Calculated properties

crystal, symmetry, system, method, remark, result, experiment
CuAu-ordered CuInS₂, -, temperature: 300, Boltzmann equation in the hybrid HSE06, -, "average κL at room temperature (HSE06, BTE) 9.62 W/m·K; LTC in the most thermally resistive direction at room temperature from the phonon Boltzmann equation at the HSE06 level 9.11 W/m·K; anisotropy factor κ_lat(max)/κ_lat(min) at room temperature from the BTE with the HSE06 hybrid functional 1.08; mean fractional phonon linewidth ⟨Γ/ω⟩ at room temperature from HSE06 2.2 %; ratio of coherences' conductivity κC to total lattice thermal conductivity at room temperature (Boltzmann equation, HSE06) 0.73 %", "CuInS2 (chalcopyrite, I-42d): thermal conductivity 0.037 W/(cm K)"
SrHfGeO₅, "C2/c, no. 15", temperature: 300, Boltzmann equation in the hybrid HSE06, -, "average κL at room temperature (HSE06, BTE) 2.66 W/m·K; LTC in the most thermally resistive direction at room temperature from the phonon Boltzmann equation at the HSE06 level 2.18 W/m·K; anisotropy factor κ_lat(max)/κ_lat(min) at room temperature from the BTE with the HSE06 hybrid functional 1.62; mean fractional phonon linewidth ⟨Γ/ω⟩ at room temperature from HSE06 3.5 %; ratio of coherences' conductivity κC to total lattice thermal conductivity at room temperature (Boltzmann equation, HSE06) 14.80 %", -
chalcopyrite-type CuPN₂, -, temperature: 300, Boltzmann equation in the hybrid HSE06, -, "average κL at room temperature (HSE06, BTE) 18.60 W/m·K; HSE06 lattice thermal conductivity along the least conductive direction at room temperature 17.0 W/m·K; anisotropy factor κ_lat(max)/κ_lat(min) at room temperature from the BTE with the HSE06 hybrid functional 1.23; mean relative phonon linewidth at room temperature (BTE, HSE06) 2.15 %; ratio of coherences' conductivity κC to total lattice thermal conductivity at room temperature (Boltzmann equation, HSE06) 1.80 %", -
TiGe₂O₆, "P4₂/mnm, no. 136", "temperature: 300, grain: 20", Boltzmann equation in the hybrid HSE06, -, "average κL at room temperature (HSE06, BTE) 17.90 W/m·K; LTC in the most thermally resistive direction at room temperature from the phonon Boltzmann equation at the HSE06 level 16.20 W/m·K; anisotropy factor κ_lat(max)/κ_lat(min) at room temperature from the BTE with the HSE06 hybrid functional 1.31; mean relative phonon linewidth at room temperature (BTE, HSE06) 1.66 %; ratio of coherences' conductivity κC to total lattice thermal conductivity at room temperature (Boltzmann equation, HSE06) 4.22 %; average lattice thermal conductivity at room temperature for a grain size of 20 nm (HSE06) 6.9 W/m·K", -
SrHgHfZrO₆, "Pc, no. 7", temperature: 300, Boltzmann equation in the hybrid HSE06, -, "average κL at room temperature (HSE06, BTE) 2.13 W/m·K; LTC in the most thermally resistive direction at room temperature from the phonon Boltzmann equation at the HSE06 level 1.87 W/m·K; anisotropy factor κ_lat(max)/κ_lat(min) at room temperature from the BTE with the HSE06 hybrid functional 1.23; mean fractional phonon linewidth ⟨Γ/ω⟩ at room temperature from HSE06 3.3 %; ratio of coherences' conductivity κC to total lattice thermal conductivity at room temperature (Boltzmann equation, HSE06) 22.17 %", -
Be3GeS5, C2221, "temperature: 300, grain: 20", Boltzmann equation in the hybrid HSE06, -, "average κL at room temperature (HSE06, BTE) 23.81 W/m·K; LTC in the most thermally resistive direction at room temperature from the phonon Boltzmann equation at the HSE06 level 21.94 W/m·K; anisotropy factor κ_lat(max)/κ_lat(min) at room temperature from the BTE with the HSE06 hybrid functional 1.14; mean relative phonon linewidth at room temperature (BTE, HSE06) 0.50 %; ratio of coherences' conductivity κC to total lattice thermal conductivity at room temperature (Boltzmann equation, HSE06) 2.00 %; average lattice thermal conductivity at room temperature for a grain size of 20 nm (HSE06) 4.6 W/m·K", -
ordered Mg₀.₅Zn₀.₅F₂, "Cmmm, no. 65", temperature: 300, Boltzmann equation in the hybrid HSE06, -, "average κL at room temperature (HSE06, BTE) 9.64 W/m·K; LTC in the most thermally resistive direction at room temperature from the phonon Boltzmann equation at the HSE06 level 7.95 W/m·K; anisotropy factor κ_lat(max)/κ_lat(min) at room temperature from the BTE with the HSE06 hybrid functional 1.61; mean relative phonon linewidth at room temperature (BTE, HSE06) 2.30 %; ratio of coherences' conductivity κC to total lattice thermal conductivity at room temperature (Boltzmann equation, HSE06) 4.00 %", -
NiAs-type MgTe, P63/mmc, temperature: 300, Boltzmann equation in the hybrid HSE06, -, "average κL at room temperature (HSE06, BTE) 2.54 W/m·K; LTC in the most thermally resistive direction at room temperature from the phonon Boltzmann equation at the HSE06 level 2.17 W/m·K; anisotropy factor κ_lat(max)/κ_lat(min) at room temperature from the BTE with the HSE06 hybrid functional 1.51; mean relative phonon linewidth at room temperature (BTE, HSE06) 5.41 %; ratio of coherences' conductivity κC to total lattice thermal conductivity at room temperature (Boltzmann equation, HSE06) 5.52 %", -
Be2SeS, P3m1, temperature: 300, Boltzmann equation in the hybrid HSE06, -, "average κL at room temperature (HSE06, BTE) 75.10 W/m·K; HSE06 lattice thermal conductivity along the least conductive direction at room temperature 56.0 W/m·K; anisotropy factor κ_lat(max)/κ_lat(min) at room temperature from the BTE with the HSE06 hybrid functional 1.52; mean relative phonon linewidth at room temperature (BTE, HSE06) 0.30 %; ratio of coherences' conductivity κC to total lattice thermal conductivity at room temperature (Boltzmann equation, HSE06) 0.04 %", -
BaMgPt₂O₆, "P6₃/mcm, no. 193", temperature: 300, Boltzmann equation in the hybrid HSE06, -, "average κL at room temperature (HSE06, BTE) 11.67 W/m·K; HSE06 lattice thermal conductivity along the least conductive direction at room temperature 2.87 W/m·K; ratio of the largest to the smallest principal lattice thermal conductivity at room temperature calculated with the HSE06 hybrid functional 5.6; mean fractional phonon linewidth ⟨Γ/ω⟩ at room temperature from HSE06 1.0 %; ratio of coherences' conductivity κC to total lattice thermal conductivity at room temperature (Boltzmann equation, HSE06) 1.78 %", -
CrHfSbO₆, "P3̄1c, no. 163", temperature: 300, Boltzmann equation in the hybrid HSE06, without scattering by spins, "average κL at room temperature (HSE06, BTE) 20.05 W/m·K; LTC in the most thermally resistive direction at room temperature from the phonon Boltzmann equation at the HSE06 level 19.95 W/m·K; anisotropy factor κ_lat(max)/κ_lat(min) at room temperature from the BTE with the HSE06 hybrid functional 1.01", -
ZnGa₂GeN₄, "I4̄2m, no. 121", "temperature: 300, grain: 2", Boltzmann equation in the hybrid HSE06, -, "average κL at room temperature (HSE06, BTE) 90.10 W/m·K; LTC in the most thermally resistive direction at room temperature from the phonon Boltzmann equation at the HSE06 level 88.82 W/m·K; anisotropy factor κ_lat(max)/κ_lat(min) at room temperature from the BTE with the HSE06 hybrid functional 1.04; mean relative phonon linewidth at room temperature (BTE, HSE06) 0.39 %; ratio of coherences' conductivity κC to total lattice thermal conductivity at room temperature (Boltzmann equation, HSE06) 0.20 %; orientationally averaged lattice thermal conductivity κ_lat with grain-boundary scattering (d = 2 nm, T = 300 K, HSE06-BTE) 2.39 W/m·K", -
Mo₂O₃, "P6₃22, no. 182", temperature: 300, Boltzmann equation in the hybrid HSE06, "without scattering by electrons or spins, k-mesh untested", "average κL at room temperature (HSE06, BTE) 10.96 W/m·K; LTC in the most thermally resistive direction at room temperature from the phonon Boltzmann equation at the HSE06 level 5.99 W/m·K; anisotropy factor κ_lat(max)/κ_lat(min) at room temperature from the BTE with the HSE06 hybrid functional 3.49", -
Cs₃AlBi₂, "C2/m, no. 12", temperature: 300, Boltzmann equation in the hybrid HSE06, relaxed again to an a axis 13% longer than its try's, "average κL at room temperature (HSE06, BTE) 0.19 W/m·K; LTC in the most thermally resistive direction at room temperature from the phonon Boltzmann equation at the HSE06 level 0.13 W/m·K; anisotropy factor κ_lat(max)/κ_lat(min) at room temperature from the BTE with the HSE06 hybrid functional 1.79; mean relative phonon linewidth at room temperature (BTE, HSE06) 6.11 %; ratio of coherences' conductivity κC to total lattice thermal conductivity at room temperature (Boltzmann equation, HSE06) 31.60 %", -
Zn₇O₆S, "C2, no. 5", temperature: 300, Boltzmann equation in the hybrid HSE06, -, "average κL at room temperature (HSE06, BTE) 24.65 W/m·K; HSE06 lattice thermal conductivity along the least conductive direction at room temperature 23.6 W/m·K; anisotropy factor κ_lat(max)/κ_lat(min) at room temperature from the BTE with the HSE06 hybrid functional 1.10; mean relative phonon linewidth at room temperature (BTE, HSE06) 1.14 %; ratio of coherences' conductivity κC to total lattice thermal conductivity at room temperature (Boltzmann equation, HSE06) 1.58 %", -
Cu₂InAlSe₄, "I4̄, no. 82", temperature: 300, Boltzmann equation in the hybrid HSE06, -, "average κL at room temperature (HSE06, BTE) 4.91 W/m·K; LTC in the most thermally resistive direction at room temperature from the phonon Boltzmann equation at the HSE06 level 4.80 W/m·K; anisotropy factor κ_lat(max)/κ_lat(min) at room temperature from the BTE with the HSE06 hybrid functional 1.07; mean relative phonon linewidth at room temperature (BTE, HSE06) 2.57 %", -
Ca₂ZnSiTe, "P6₃/mmc, no. 194", temperature: 300, Boltzmann equation in the hybrid HSE06, k-mesh untested, "average κL at room temperature (HSE06, BTE) 3.66 W/m·K; LTC in the most thermally resistive direction at room temperature from the phonon Boltzmann equation at the HSE06 level 2.90 W/m·K; anisotropy factor κ_lat(max)/κ_lat(min) at room temperature from the BTE with the HSE06 hybrid functional 1.39", -
ordered In₀.₂₅Ga₀.₇₅S, "P2₁/m, no. 11", temperature: 300, Boltzmann equation in the hybrid HSE06, relaxed again to an a axis 9% longer than its try's, "average κL at room temperature (HSE06, BTE) 7.15 W/m·K; LTC in the most thermally resistive direction at room temperature from the phonon Boltzmann equation at the HSE06 level 1.83 W/m·K; anisotropy factor κ_lat(max)/κ_lat(min) at room temperature from the BTE with the HSE06 hybrid functional 8.77; mean relative phonon linewidth at room temperature (BTE, HSE06) 0.80 %; ratio of coherences' conductivity κC to total lattice thermal conductivity at room temperature (Boltzmann equation, HSE06) 2.00 %", -
YBO3, R-3c, temperature: 300, Boltzmann equation in the hybrid HSE06, -, "average κL at room temperature (HSE06, BTE) 7.99 W/m·K; HSE06 lattice thermal conductivity along the least conductive direction at room temperature 7.70 W/m·K; anisotropy factor κ_lat(max)/κ_lat(min) at room temperature from the BTE with the HSE06 hybrid functional 1.05; mean relative phonon linewidth at room temperature (BTE, HSE06) 1.80 %; ratio of coherences' conductivity κC to total lattice thermal conductivity at room temperature (Boltzmann equation, HSE06) 4.00 %", -
ZnB₂O₄, "I4̄, no. 82", "temperature: 300, grain: 20", Boltzmann equation in the hybrid HSE06, -, "average κL at room temperature (HSE06, BTE) 29.29 W/m·K; LTC in the most thermally resistive direction at room temperature from the phonon Boltzmann equation at the HSE06 level 29.09 W/m·K; anisotropy factor κ_lat(max)/κ_lat(min) at room temperature from the BTE with the HSE06 hybrid functional 1.02; mean relative phonon linewidth at room temperature (BTE, HSE06) 0.96 %; ratio of coherences' conductivity κC to total lattice thermal conductivity at room temperature (Boltzmann equation, HSE06) 0.75 %; average lattice thermal conductivity at room temperature for a grain size of 20 nm (HSE06) 7.4 W/m·K", -
AgBe₃AlO₅, "R3m, no. 160", temperature: 300, Boltzmann equation in the hybrid HSE06, -, "average κL at room temperature (HSE06, BTE) 62.87 W/m·K; ratio of the largest to the smallest principal lattice thermal conductivity at room temperature calculated with the HSE06 hybrid functional 5.9", -
BeTa2SiO8, I-4m2, temperature: 300, Boltzmann equation in the hybrid HSE06, -, "average κL at room temperature (HSE06, BTE) 14.95 W/m·K; HSE06 lattice thermal conductivity along the least conductive direction at room temperature 13.7 W/m·K; anisotropy factor κ_lat(max)/κ_lat(min) at room temperature from the BTE with the HSE06 hybrid functional 1.14; mean relative phonon linewidth at room temperature (BTE, HSE06) 1.30 %; ratio of coherences' conductivity κC to total lattice thermal conductivity at room temperature (Boltzmann equation, HSE06) 2.62 %", -
LiGeAsO₅, "P1̄, no. 2", temperature: 300, Boltzmann equation in the hybrid HSE06, -, "average κL at room temperature (HSE06, BTE) 16.91 W/m·K; HSE06 lattice thermal conductivity along the least conductive direction at room temperature 3.64 W/m·K; ratio of the largest to the smallest principal lattice thermal conductivity at room temperature calculated with the HSE06 hybrid functional 6.5; mean fractional phonon linewidth ⟨Γ/ω⟩ at room temperature from HSE06 1.8 %; ratio of coherences' conductivity κC to total lattice thermal conductivity at room temperature (Boltzmann equation, HSE06) 2.56 %", -
Pt2TiO6, P42/mnm, temperature: 300, Boltzmann equation in the hybrid HSE06, -, "average κL at room temperature (HSE06, BTE) 33.76 W/m·K; LTC in the most thermally resistive direction at room temperature from the phonon Boltzmann equation at the HSE06 level 30.40 W/m·K; anisotropy factor κ_lat(max)/κ_lat(min) at room temperature from the BTE with the HSE06 hybrid functional 1.33; mean relative phonon linewidth at room temperature (BTE, HSE06) 0.73 %; ratio of coherences' conductivity κC to total lattice thermal conductivity at room temperature (Boltzmann equation, HSE06) 1.10 %", -
Cs₃Cu₅O₄, "C2/m, no. 12", temperature: 300, Boltzmann equation in the hybrid HSE06, -, "average κL at room temperature (HSE06, BTE) 0.41 W/m·K; LTC in the most thermally resistive direction at room temperature from the phonon Boltzmann equation at the HSE06 level 0.24 W/m·K; anisotropy factor κ_lat(max)/κ_lat(min) at room temperature from the BTE with the HSE06 hybrid functional 2.50; mean relative phonon linewidth at room temperature (BTE, HSE06) 6.92 %; ratio of coherences' conductivity κC to total lattice thermal conductivity at room temperature (Boltzmann equation, HSE06) 34.92 %", -
MgZnS2, I-42d, temperature: 300, Boltzmann equation in the hybrid HSE06, -, "average κL at room temperature (HSE06, BTE) 14.73 W/m·K; HSE06 lattice thermal conductivity along the least conductive direction at room temperature 14.3 W/m·K; anisotropy factor κ_lat(max)/κ_lat(min) at room temperature from the BTE with the HSE06 hybrid functional 1.08; mean relative phonon linewidth at room temperature (BTE, HSE06) 0.98 %; ratio of coherences' conductivity κC to total lattice thermal conductivity at room temperature (Boltzmann equation, HSE06) 1.35 %", -
Mg₃MnO₄, "Pm3̄m, no. 221", "temperature: 300, grain: 20", Boltzmann equation in the hybrid HSE06, without scattering by spins, "average κL at room temperature (HSE06, BTE) 23.87 W/m·K; LTC in the most thermally resistive direction at room temperature from the phonon Boltzmann equation at the HSE06 level 23.87 W/m·K; anisotropy factor κ_lat(max)/κ_lat(min) at room temperature from the BTE with the HSE06 hybrid functional 1.00; average lattice thermal conductivity at room temperature for a grain size of 20 nm (HSE06) 7.5 W/m·K", -
ordered Mg₀.₅Cd₀.₅Cl₂, "P2/m, no. 10", temperature: 300, Boltzmann equation in the hybrid HSE06+D3, -, "average κL at room temperature (HSE06, BTE) 2.77 W/m·K; LTC in the most thermally resistive direction at room temperature from the phonon Boltzmann equation at the HSE06 level 1.03 W/m·K; anisotropy factor κ_lat(max)/κ_lat(min) at room temperature from the BTE with the HSE06 hybrid functional 4.01; mean relative phonon linewidth at room temperature (BTE, HSE06) 4.14 %; ratio of coherences' conductivity κC to total lattice thermal conductivity at room temperature (Boltzmann equation, HSE06) 6.64 %", -
MgO, "Fm3̄m, no. 225", temperature: 300, Boltzmann equation in the hybrid HSE06, -, "average κL at room temperature (HSE06, BTE) 54.28 W/m·K; LTC in the most thermally resistive direction at room temperature from the phonon Boltzmann equation at the HSE06 level 54.28 W/m·K; anisotropy factor κ_lat(max)/κ_lat(min) at room temperature from the BTE with the HSE06 hybrid functional 1.00; mean relative phonon linewidth at room temperature (BTE, HSE06) 0.80 %; ratio of coherences' conductivity κC to total lattice thermal conductivity at room temperature (Boltzmann equation, HSE06) 0.43 %", thermal conductivity 37.7 W/(m K) (298 K)
Ta₂O₅, "C2/c, no. 15", temperature: 300, Boltzmann equation in the hybrid HSE06, -, "average κL at room temperature (HSE06, BTE) 9.15 W/m·K; LTC in the most thermally resistive direction at room temperature from the phonon Boltzmann equation at the HSE06 level 2.56 W/m·K; anisotropy factor κ_lat(max)/κ_lat(min) at room temperature from the BTE with the HSE06 hybrid functional 4.95; mean relative phonon linewidth at room temperature (BTE, HSE06) 2.54 %; ratio of coherences' conductivity κC to total lattice thermal conductivity at room temperature (Boltzmann equation, HSE06) 8.89 %", "Ta2O5 (phase not stated): thermal conductivity 0.12 W/(m K) (cross-plane, 0.5-2.0 um sputtered film on silicon)"
tetragonal perovskite RbTaO3, P4mm, temperature: 300, Boltzmann equation in the hybrid HSE06, -, "average κL at room temperature (HSE06, BTE) 8.67 W/m·K; LTC in the most thermally resistive direction at room temperature from the phonon Boltzmann equation at the HSE06 level 4.41 W/m·K; anisotropy factor κ_lat(max)/κ_lat(min) at room temperature from the BTE with the HSE06 hybrid functional 2.45; mean relative phonon linewidth at room temperature (BTE, HSE06) 2.16 %; ratio of coherences' conductivity κC to total lattice thermal conductivity at room temperature (Boltzmann equation, HSE06) 3.19 %", -
orthorhombic CrVO₄, "Cmcm, no. 63", temperature: 300, Boltzmann equation in the hybrid HSE06, without scattering by spins, "average κL at room temperature (HSE06, BTE) 28.59 W/m·K; LTC in the most thermally resistive direction at room temperature from the phonon Boltzmann equation at the HSE06 level 27.11 W/m·K; anisotropy factor κ_lat(max)/κ_lat(min) at room temperature from the BTE with the HSE06 hybrid functional 1.12", -